Simulation summary

## Cu2ZrP2 (P-3m1)
LAK results
calculated band gap: 0.00 eV

## CsInS2 (R-3m)
WC results
hole mass (harmonic mean over directions): 0.705 m_e

## CsRbO2 (Imm2)
DFT-HSE06 results
calculated band gap: 3.14 eV

## Sc2InYN4 (P4mm)
DFT-PBEsol results
bulk modulus: 182 GPa

## BaZnIn3 (I-4m2)
r2SCAN+D4+SOC results
density of states within about 0.2 eV of the Fermi level: 0.329 states/eV per atom

## Ba2LuPO6 (Fm-3m)
DFT-PBEsol results
electron effective mass: 0.41 m_e

## YAl3C3 (P63/mmc)
DFT-r2SCAN results
remark: without LO-TO splitting
highest zone-center phonon: 858 cm-1

## La2NbAsO8 (I-4m2), +1% biaxial strain in the (100) plane
DFT-r2SCAN results
lattice constant c: 6.795 Å
density: 4.961 g/cm³
mean distance to the nearest neighbour: 1.887 Å
shortest distance from Nb to its first shell of neighbours: 1.847 Å
longest distance from Nb to its first shell of neighbours: 1.849 Å
strain normal to the (100) plane: -0.624 %

## Fe2NiTe3 (R-3c)
DFT (LDA) results
calculated band gap: 0.00 eV

## Cd3Pb2STe4 (R3m), using the Cd3Hg2STe4 cell parameters
DFT-HSE06 results
calculated smallest direct gap: 1.359 eV

## B5N4P (Imm2)
PET-OMAD-S (machine-learned potential) results
remark: without LO-TO splitting
highest zone-center phonon: 1098 cm-1

## PbCdSn2Se4 (P2/m)
DFT (LDA) results
bulk modulus: 62 GPa

## Ba3ZnO4 (Cmmm)
HISS results
calculated band gap: 3.31 eV

## BiCrO3 (R-3c)
PBEsol+SOC results
remark: not the ground state
magnetic moment: 0.60 μB/atom
experiment: BiCrO3 (C2/c): saturation moment per atom = 0.01 μB (in a saturating field, approximate weak net moment of antiferromagnet, below 120 K)

## HfZrTiSeS5 (Cm)
DFT-r2SCAN results
remark: doubtful
electron effective mass: 0.80 m_e

## ZnIn2SnN4 (I-4)
mBJ results
electron effective mass: 0.10 m_e